{"formula": "Zr-Ni-Ir-Sn compound ZrNiIrSn", "sg": "F-43m", "xc": "r2SCAN", "reflectance (λ = 450 nm) [%]": 44, "reflectance (λ = 550 nm) [%]": 44, "reflectance (λ = 633 nm) [%]": 50, "reflectance (λ = 650 nm) [%]": 48}